Computed values

4H-SiC (space group #186), Re-for-Si substitution, 4H polytype, hexagonal (h) Si site, charge +1, 2 unpaired electrons, no free-carrier scattering, 1e20 defects/cm³, averaged over directions | r²SCAN + T-matrix and Boltzmann transport (remark: this method missed its lab check on dopants that give free carriers; leaves out scattering by the defect's spin or reorientation) | lattice thermal conductivity at 300 K with defect scattering from the mass difference only 139 W/m-K
interstitial K near the interface of Si4O5N2 on Si(001), 0.3 Å into the Si from interface 2, bonded to 1 H + 2 N + 6 O at charge +1, bonded to 1 H + 2 N + 2 O + 2 Si at charge -1 | r2SCAN (remark: one site in one model; one charge is only metastable; includes a wider rearrangement of the stack; the same calculation in HSE06 missed its lab check) | 0/-1 trap level above the silicon valence band edge 0.84 eV
amorphous Ga-Zn oxide (Ga:Zn = 1:5), O atom (of a hydroxyl; neighbours Ga at 1.85 Å (which has 4 O), Zn at 1.93 Å (4 O); H at 1.012 Å; 1.01 Å from the defect) at interstitial H (charge -1; as a hydroxyl; nearest metals Ga at 2.2 Å, Ga at 2.5 Å, Zn at 2.6 Å, Zn at 2.6 Å and Zn at 2.9 Å) | LAK on r²SCAN geometries (remark: such values missed their lab check; a learned potential made the glass; it may ionize in a larger cell; metals trap two of the electrons, and in HSE06 such forms are almost never as stable as charge +1) | ¹⁷O quadrupolar coupling constant C_Q 4.81 MHz | asymmetry parameter η of the electric field gradient tensor 0.72
NiSi2 (space group #225), Ga impurity, rich limits set by the pure elements or spontaneous vacancies, ignoring other compounds | optB86b-vdW on r²SCAN geometries (remark: not checked against measurements) | activation energy for interstitial diffusion at equilibrium under Ni-rich conditions, referenced to the most stable site 5.65 eV | activation energy for interstitial diffusion at equilibrium under Si-rich conditions, referenced to the most stable site 5.16 eV
hydroxylated (0001) surface of α-Al2O3 at a bridging OH coverage of 15.3 nm⁻², band of the antisymmetric C-H stretch of CH3 bonded to Si (the lower in wavenumber of 2 such; 2 modes per cell) at the reacting site after the step O-H* + O-SiMe2(NMe2)* → (O)2SiMe2* + HNMe2 (earlier: SiMe2(NMe2)2 binds at O-H and loses NMe2 as HNMe2), 1.4 nm² cell | PBEsol (remark: such values missed their lab check in r2SCAN+rVV10; the product may have lower forms) | intensity-weighted band centre (harmonic) 3023 cm^-1
amorphous HfAl2O5, reaction Hf-O + HBr → Hf-Br + H-O of one molecule with one Hf-O bond, at one 2.11 Å bond picked for a low transition state, with the attacked Hf bonded to 7 O, and the leaving O to 3 Hf and 1 Al at angles of 93°, 105° and 150° to the bond, before the molecule comes | r²SCAN+rVV10 (remark: a learned potential made the glass) | QTAIM charge of the attacked Hf center 2.62 e | QTAIM charge of the leaving O atom -1.36 e
wurtzite GaN (space group P63mc), Re on Ga's site, charge +3, spin 1/2, about Cs symmetry, nucleus: Ga with 4 N at 1.91 to 2.05 Å, 3.28 Å from the atom with the most spin, mean of 4 alike | r²SCAN on HSE06 geometries | ⁶⁹Ga nuclear quadrupole coupling eQV_zz/h 38.2 MHz | N↑ − N↓ in the atom's Voronoi cell 0.013 electrons
amorphous In-Ga-Zn oxide (In:Ga:Zn = 3:1:1), O atom (bonded to 4 Zn; 3.21 Å from the defect) at an O vacancy with one H 2.1 Å away (charge -1; as H on metal; the missing O was bonded to 1 In and 3 Zn; the metals nearest to the vacant site are Zn at 1.6 Å, Zn at 1.9 Å, In at 2.0 Å, Zn at 2.7 Å and Zn at 3.3 Å) | r2SCAN (remark: not checked against measurements; a learned potential made the glass; it may ionize in a larger cell; metals trap two of the electrons, and in HSE06 such forms are almost never as stable as charge +1; without the cell's charged background, about 0.2 eV higher per unit of positive charge; with the core hole its sign may differ) | initial-state ΔBE(O 1s) vs. the O mean in the defect-free film 0.40 eV | O 1s binding energy shift in the initial-state approximation, relative to the same atom without the defect 0.03 eV